Calculated properties

Task: estimate the DFT-r2SCAN result for the Sr-Mg-Cu compound SrMgCu₂ (P6₃/mmc) (remark: metallic, and in good metals electrons carry most of the heat).
Answer: electronic thermal conductivity from the Wiedemann–Franz law at 300 K 63 W m⁻¹ K⁻¹, bulk/shear modulus ratio 2.41, longitudinal elastic wave velocity (vl) 3.90 km s⁻¹, transverse elastic wave velocity vt 2.01 km s⁻¹, mean sound velocity vm 2.25 km s⁻¹, Debye temp. 236 K and amorphous limit of the lattice thermal conductivity 0.55 W m⁻¹ K⁻¹

Task: estimate the DFT-r2SCAN result for the Ta-Rh-Al compound TaRh₄Al₅ (P4/mmm) (remark: metallic, and in good metals electrons carry most of the heat).
Answer: electronic thermal conductivity from the Wiedemann–Franz law at 300 K 55 W m⁻¹ K⁻¹, bulk/shear modulus ratio 1.85, longitudinal elastic wave velocity (vl) 6.31 km s⁻¹, transverse elastic wave velocity vt 3.54 km s⁻¹, mean sound velocity vm 3.94 km s⁻¹, Debye temp. 488 K and amorphous limit of the lattice thermal conductivity 1.3 W m⁻¹ K⁻¹

In experiments on Nb0.4Mo0.6 (alloy, bcc, Im-3m), the Debye temperature is 429 K (calorimetric).
Q: What does DFT-r2SCAN give for the Nb-Mo compound Nb₂Mo₃ (I4/mmm) (remark: metallic, and in good metals electrons carry most of the heat)?
A: The electronic thermal conductivity from the Wiedemann–Franz law at 300 K is 140 W m⁻¹ K⁻¹, the bulk/shear modulus ratio is 2.49, the longitudinal elastic wave velocity (vl) is 6.13 km s⁻¹, the transverse elastic wave velocity vt is 3.14 km s⁻¹, the mean sound velocity vm is 3.51 km s⁻¹, the Debye temp. is 411 K and the amorphous limit of the lattice thermal conductivity is 1.1 W m⁻¹ K⁻¹.

Q: What does DFT-r2SCAN give for ordered TiGe₀.₅Si₁.₅ (C222₁) (remark: metallic, and in good metals electrons carry most of the heat)?
A: The electronic thermal conductivity from the Wiedemann–Franz law at 300 K is 58 W m⁻¹ K⁻¹, the bulk/shear modulus ratio is 1.25, the longitudinal elastic wave velocity (vl) is 7.78 km s⁻¹, the transverse elastic wave velocity vt is 4.84 km s⁻¹, the mean sound velocity vm is 5.34 km s⁻¹, the Debye temp. is 653 K and the amorphous limit of the lattice thermal conductivity is 1.6 W m⁻¹ K⁻¹.

Task: estimate the DFT-r2SCAN result for magnesium palladium telluride (MgPd₅Te) (P4/mmm) (remark: metallic, and in good metals electrons carry most of the heat).
Answer: electronic thermal conductivity from the Wiedemann–Franz law at 300 K 34 W m⁻¹ K⁻¹, bulk/shear modulus ratio 2.72, longitudinal elastic wave velocity (vl) 4.59 km s⁻¹, transverse elastic wave velocity vt 2.28 km s⁻¹, mean sound velocity vm 2.56 km s⁻¹, Debye temp. 296 K and amorphous limit of the lattice thermal conductivity 0.77 W m⁻¹ K⁻¹

Task: estimate the DFT-r2SCAN result for MgPt2Zn (P4/mmm) (remark: metallic, and in good metals electrons carry most of the heat).
Answer: electronic thermal conductivity from the Wiedemann–Franz law at 300 K 180 W m⁻¹ K⁻¹, bulk/shear modulus ratio 2.40, longitudinal elastic wave velocity (vl) 4.36 km s⁻¹, transverse elastic wave velocity vt 2.26 km s⁻¹, mean sound velocity vm 2.53 km s⁻¹, Debye temp. 307 K and amorphous limit of the lattice thermal conductivity 0.82 W m⁻¹ K⁻¹

Q: What does DFT-r2SCAN give for the Ca-Pd-Cu compound Ca₂Pd₃Cu (R-3m) (remark: metallic, and in good metals electrons carry most of the heat)?
A: The electronic thermal conductivity from the Wiedemann–Franz law at 300 K is 73 W m⁻¹ K⁻¹, the bulk/shear modulus ratio is 2.48, the longitudinal elastic wave velocity (vl) is 4.62 km s⁻¹, the transverse elastic wave velocity vt is 2.37 km s⁻¹, the mean sound velocity vm is 2.65 km s⁻¹, the Debye temp. is 300 K and the amorphous limit of the lattice thermal conductivity is 0.75 W m⁻¹ K⁻¹.

Q: What does DFT-r2SCAN give for SrAu2Al2 (I4/mmm) (remark: metallic, and in good metals electrons carry most of the heat)?
A: The electronic thermal conductivity from the Wiedemann–Franz law at 300 K is 45 W m⁻¹ K⁻¹, the bulk/shear modulus ratio is 3.52, the longitudinal elastic wave velocity (vl) is 3.51 km s⁻¹, the transverse elastic wave velocity vt is 1.59 km s⁻¹, the mean sound velocity vm is 1.80 km s⁻¹, the Debye temp. is 191 K and the amorphous limit of the lattice thermal conductivity is 0.48 W m⁻¹ K⁻¹.